InHfN2 in P4/mmm was studied in HSE06, where its V/N equals 12.3 A^3/atom.
Co2WVZr2Si4 in C222 was studied in HSE06, where its density of states N(E) averaged over approximately E_F ± 0.4 eV equals 0.306 states/eV per atom, its degree of spin polarisation around E_F equals 11.63 % and its largest atomic spin magnetic moment equals 2.011 Bohr magnetons.